## Sc5Ru4Pb (P4/mmm)
r2SCAN results
interband imaginary permittivity ε″ at 0.5 eV: 98
interband imaginary permittivity ε″ at 0.75 eV: 52
interband imaginary permittivity ε″ at 1 eV: 33
interband imaginary permittivity ε″ at 1.25 eV: 20
interband imaginary permittivity ε″ at 1.5 eV: 16
interband imaginary permittivity ε″ at 2 eV: 16

## Ba2SrRuO6 (Fm-3m, no. 225)
r2SCAN results
interband imaginary permittivity ε″ at 3 eV: 4.7
interband imaginary permittivity ε″ at 5 eV: 0.15

## Sc5Ni2Al4 (Pbam, no. 55)
r2SCAN results
interband imaginary permittivity ε″ at 0.5 eV: 59
interband imaginary permittivity ε″ at 0.75 eV: 36
interband imaginary permittivity ε″ at 1 eV: 35
interband imaginary permittivity ε″ at 1.25 eV: 29
interband imaginary permittivity ε″ at 1.5 eV: 23
interband imaginary permittivity ε″ at 2 eV: 19

## BaMgAu4In2 (R-3m, no. 166)
r2SCAN results
interband imaginary permittivity ε″ at 3 eV: 7.3
interband imaginary permittivity ε″ at 5 eV: 4.0